{"formula": "Ga3PAsSb", "sg": "P3m1, #156", "case": "-0.75% biaxial strain in the (0001) plane", "xc": "DFT (LDA)", "remark": "doubtful", "density of states within about 0.2 eV of the Fermi level [states/eV per atom]": 0.027}
{"formula": "Al4AsSb3", "sg": "Amm2, #38", "xc": "DFT-PBEsol", "bulk modulus [GPa]": 57}